Calculated properties

* (110)-oriented β-RbCuC2 surface, 12.6 Å film: DFT-HSE06 surface energy per unit area 0.14 J/m^2
* (100)-oriented orthorhombic La2NiGaSi2 surface [Imm2, No. 44], 8.3 Å film: DFT-HSE06 (remark: doubtful: it includes the strain energy of another functional's geometry) surface energy per unit area 1.34 J/m^2
* BaTaRhO6 [P312], (11-20) surface, 5.3 Å film: DFT-PBEsol surface energy per unit area 0.70 J/m^2
* (10-11)-oriented rhombohedral La4Zn2In surface [R-3m, No. 166], 8.9 Å film: DFT-HSE06 (remark: doubtful: it includes the strain energy of another functional's geometry) surface energy per unit area 0.82 J/m^2
* (10-10)-oriented hexagonal BaMo3Se3 surface [P6_3/m, No. 176], 7.7 Å film: DFT-r2SCAN surface energy per unit area 0.39 J/m^2
* BaCu2P4 [Fddd], (010) surface, 12.6 Å film: DFT-r2SCAN surface energy per unit area 0.76 J/m^2
* (100)-oriented tetragonal double perovskite Sr2ZnWO6 surface, 5.5 Å film: PET-OMat-S+D3(BJ) (machine-learned potential) surface energy per unit area 1.17 J/m^2
* (010)-oriented monoclinic Cu2HgSiS3Se surface [Cm, No. 8], 15.5 Å film: PET-OMat-S (machine-learned potential) surface energy per unit area 0.36 J/m^2
* (100)-oriented tetragonal Ir4Ni surface [I4/m, No. 87], 14.9 Å film: DFT-HSE06 (remark: doubtful: it includes the strain energy of another functional's geometry) surface energy per unit area 3.45 J/m^2
* LaCoO3 [Pnma], (100) surface, 8.0 Å film: DFT-HSE06 (remark: doubtful: it includes the strain energy of another functional's geometry) surface energy per unit area 1.09 J/m^2
* (10-10)-oriented hexagonal Pt2Pd7 surface [P-62m, No. 189], 13.1 Å film: vdW-DF-cx (remark: doubtful: it includes the strain energy of another functional's geometry) surface energy per unit area 2.01 J/m^2
* (101)-oriented tetragonal Ti3Mo2Al surface [P4/mmm, No. 123], 12.1 Å film: DFT-r2SCAN surface energy per unit area 2.48 J/m^2
* SrCaAg [C2/m], (110) surface, 8.1 Å film: PET-MAD-S 1.6 (machine-learned potential) surface energy per unit area 0.66 J/m^2
* RhCo4Al5 [P4/mmm], (110) surface, 8.1 Å film: DFT-r2SCAN surface energy per unit area 2.32 J/m^2
* (010)-oriented orthorhombic BaMg5Pt2 surface [Immm, No. 71], 8.2 Å film: DFT-r2SCAN surface energy per unit area 0.76 J/m^2
* (110)-oriented tetragonal Pb4GeTe5 surface [I4, No. 79], 14.2 Å film: vdW-DF2 (remark: doubtful: it includes the strain energy of another functional's geometry) surface energy per unit area 0.29 J/m^2
* (101)-oriented tetragonal CaCu4Zn4 surface [I4/m, No. 87], 11.4 Å film: HSE03 (remark: doubtful: it includes the strain energy of another functional's geometry) surface energy per unit area 1.07 J/m^2
* (010)-oriented orthorhombic MoCr surface [Cmmm, No. 65], 10.7 Å film: optB86b-vdW (remark: doubtful: it includes the strain energy of another functional's geometry) surface energy per unit area 3.10 J/m^2
* (10-10)-oriented hexagonal YAgSn surface [P6_3mc, No. 186], 8.1 Å film: DFT-r2SCAN surface energy per unit area 1.34 J/m^2
* (100)-oriented monoclinic Ti2Pt3Zn surface [C2/m, No. 12], 8.2 Å film: DFT-HSE06 (remark: doubtful: it includes the strain energy of another functional's geometry) surface energy per unit area 1.92 J/m^2
* VRuGa [I4mm], (110) surface, 10.6 Å film: SG4 (remark: doubtful: it includes the strain energy of another functional's geometry) surface energy per unit area 2.05 J/m^2
* (001)-oriented orthorhombic Sr3SiO surface [Pnma, No. 62], 7.0 Å film: AM05 (remark: doubtful: it includes the strain energy of another functional's geometry) surface energy per unit area 0.70 J/m^2
* (100)-oriented orthorhombic CaMnOS surface [Cmc2_1, No. 36], 5.6 Å film: DFT-PBEsol (remark: not the ground state) surface energy per unit area 0.87 J/m^2
* (110)-oriented cubic Y2CuGa surface [Fm-3m, No. 225], 7.4 Å film: DFT (LDA) (remark: doubtful: it includes the strain energy of another functional's geometry) surface energy per unit area 1.23 J/m^2